Simulation summary

When trigonal Br1 Cl1 Li2 (space group P3m1) ((0001) biaxial strain, ε$_∥$ = +2%, ε$_⊥$ = 0) is calculated with DFT-PBE, the theoretical VBM–CBM gap is 5.16 eV. We ran vdW-DF on cubic Bi1 K1 O6 Sr1 Ti1 (space group F$\bar{4}$3m) and found that its theoretical VBM–CBM gap is 0.47 eV. When cubic Bi1 Ga4 Sb3 (space group P$\bar{4}$3m) is calculated with DFT-PBE, the theoretical VBM–CBM gap is 0.00 eV. When rhombohedral In1 N2 Sc1 (space group R$\bar{3}$m) is calculated with DFT-HSE06, the theoretical VBM–CBM gap is 3.11 eV.